Calculations on the neutral point defect V_N (site 6 of 8) in GaAl3N4 (Cm) (32-atom host supercell, chemical potentials taken from the elemental phases) with DFT (LDA) (remark: doubtful: it includes the strain energy of another functional's geometry) yield a defect formation energy of 6.2 eV.

With DFT-PBEsol, we obtain for a neutral Ge vacancy in W2Si3Ge (Amm2) (36-atom cell) a density of states N(E) averaged over approximately EF ± 0.4 eV of 0.302 states/eV per atom.

With DFT-PBE, we obtain for the (110) V2HfSi surface (Fm-3m) (4.3-Å-thick slab) (remark: doubtful) a work function of 3.7 eV.

With DFT (LDA), we obtain for Sb4Se3Te3 (Pm) a hole effective mass (harmonic mean over directions) of 0.603 m_0.